isolated neutral P–Cl atom pair, lowest electronic state found, head-on collision, vs. center-of-mass energy
functional: scalar-relativistic PBE0
remark: not checked against measurements
minimum approach distance at an energy of 1000 eV: 0.4282 angstrom
minimum approach distance at an energy of 3000 eV: 0.2632 angstrom

isolated neutral Be–Ba atom pair, lowest electronic state found, head-on collision, vs. center-of-mass energy
functional: scalar-relativistic ωB97M-V
remark: not checked against measurements
minimum approach distance at an energy of 1 eV: 2.476 angstrom
minimum approach distance at an energy of 3 eV: 1.966 angstrom
minimum approach distance at an energy of 10 eV: 1.511 angstrom
minimum approach distance at an energy of 30 eV: 1.191 angstrom
minimum approach distance at an energy of 100 eV: 0.859 angstrom
minimum approach distance at an energy of 300 eV: 0.605 angstrom

isolated neutral Br–Bi atom pair, lowest electronic state found, head-on collision, vs. center-of-mass energy
functional: scalar-relativistic ωB97M-V
remark: not checked against measurements
minimum approach distance at an energy of 300 eV: 0.971 angstrom
minimum approach distance at an energy of 1000 eV: 0.719 angstrom
minimum approach distance at an energy of 3000 eV: 0.522 angstrom

isolated neutral He–Ag atom pair, lowest electronic state found, head-on collision, vs. center-of-mass energy
functional: scalar-relativistic PBE0
remark: not checked against measurements
minimum approach distance at an energy of 1000 eV: 0.2754 angstrom
minimum approach distance at an energy of 3000 eV: 0.1552 angstrom

an isolated pair of neutral S and Ge atoms, lowest electronic state found, head-on collision, by centre-of-mass energy
functional: scalar-relativistic CCSD(T)
remark: not checked against measurements
minimum approach distance at an energy of 1 eV: 1.542 angstrom
minimum approach distance at an energy of 3 eV: 1.497 angstrom
minimum approach distance at an energy of 10 eV: 1.385 angstrom
minimum approach distance at an energy of 30 eV: 1.207 angstrom
minimum approach distance at an energy of 100 eV: 0.943 angstrom
minimum approach distance at an energy of 300 eV: 0.710 angstrom

isolated neutral Ag–Cd atom pair, lowest electronic state found, head-on collision, vs. center-of-mass energy
functional: scalar-relativistic PBE0
remark: not checked against measurements
minimum approach distance at an energy of 1000 eV: 0.709 angstrom
minimum approach distance at an energy of 3000 eV: 0.512 angstrom

an isolated pair of neutral Si and Fe atoms, lowest electronic state found, head-on collision, by centre-of-mass energy
functional: scalar-relativistic MP2
remark: not checked against measurements; far from CCSD(T), as second order isn't enough
minimum approach distance at an energy of 1 eV: 1.530 angstrom
minimum approach distance at an energy of 3 eV: 1.443 angstrom
minimum approach distance at an energy of 10 eV: 1.305 angstrom
minimum approach distance at an energy of 30 eV: 1.105 angstrom

isolated neutral Ru–Os atom pair, lowest electronic state found, head-on collision, vs. center-of-mass energy
functional: scalar-relativistic Hartree-Fock
remark: not checked against measurements; lacks spin-orbit coupling, which matters here
minimum approach distance at an energy of 10 eV: 1.673 angstrom
minimum approach distance at an energy of 30 eV: 1.414 angstrom
minimum approach distance at an energy of 100 eV: 1.172 angstrom